Calculated properties

Q: What does PET-OMAD-S (machine-learned potential) give for bismuth substituting for germanium in tetragonal Sc4Ge2O (space group I4/mmm) (substitution level 1/10)?
A: The energy of substitution is 0.6 eV.

Q: What does DFT-LDA give for magnesium substituting for beryllium in tetragonal BeCdSe2 (beryllium cadmium selenide) (space group I-42d) (substitution level 1/8) (remark: doubtful: it includes the strain energy of another functional's geometry)?
A: The energy of substitution is -0.7 eV.

Q: What does SevenNet-0+D3(BJ) (machine-learned potential) give for hydrogen substituting for oxygen (4-fold site) in bridgmanite (MgSiO3) (space group Pnma) (substitution level 1/24)?
A: The energy of substitution is 5.4 eV.

Q: What does DFT (PBEsol) give for iridium substituting for niobium (7-fold site) in tetragonal Nb5Te4 (niobium telluride) (space group I4/m) (substitution level 1/15)?
A: The energy of substitution is 1.2 eV.

Q: What does r2SCAN meta-GGA give for bismuth substituting for selenium in a sheet of SnSe2 (tin selenide) (substitution level 1/24)?
A: The energy of substitution is 2.1 eV.

Q: What does HSE06 hybrid DFT give for carbon substituting for nitrogen (site 1 of 6) in monoclinic Sn2GeSi3N8 (space group Cm) (substitution level 1/16) (remark: doubtful: it includes the strain energy of another functional's geometry)?
A: The energy of substitution is 3.4 eV.

Q: What does vdW-DF2 give for Sr substituting for Mg in NiAs-type MgTe (space group P63/mmc) (1 in 24)?
A: The energy of substitution is -1.5 eV.

Task: estimate the r2SCAN+D3(BJ) result for tungsten substituting for tantalum in rhombohedral Ta2CSb2 (space group R-3m) (substitution level 1/14).
Answer: energy of substitution 1.2 eV

Task: estimate the HSE06 hybrid DFT result for Sn substituting for Cr in NbCrN (space group P4/nmm) (1 in 8).
Answer: energy of substitution 1.7 eV

Q: What does DFT (PBEsol) give for barium substituting for lanthanum in orthorhombic La2Ir4Sn3Sb (lanthanum iridium tin antimonide) (space group C222) (substitution level 1/6)?
A: The energy of substitution is 0.9 eV.

Task: estimate the DFT (PBEsol) result for hafnium substituting for zirconium in cubic MgZr3N (magnesium zirconium nitride) (space group Pm-3m) (substitution level 1/24).
Answer: energy of substitution 0.1 eV

Q: What does SevenNet-0 (machine-learned potential) give for chlorine substituting for sulfur in tetragonal Mo4GaTe4S4 (space group I-4m2) (substitution level 1/8)?
A: The energy of substitution is 0.1 eV.